| formula | case | theory | remark | d_avg of the bonds involved in the stretching mode [angstrom] |
|---|---|---|---|---|
| α-cristobalite SiO2(101) with 4.9 single silanols per nm² | band of the O-H stretch of hydrogen-bonded OH bonded to In and Si (one mode per cell) at the reacting site after the step In-O-H* + HfCl4 → In-O-HfCl3* + HCl (earlier: InMe3 binds at O-H and loses Me as CH4, then H2O replaces the grafted group's Me with OH, releasing CH4 (twice)), 1.6 nm² cell | DFT (PBEsol) | another conformer than in r2SCAN+rVV10; the product may have lower forms | 1.013 |